With r²SCAN, we obtain for the (100) surface of Sr4PbS5 [I4/mmm] (6.3 Å film) a surface energy σ of 0.94 J/m².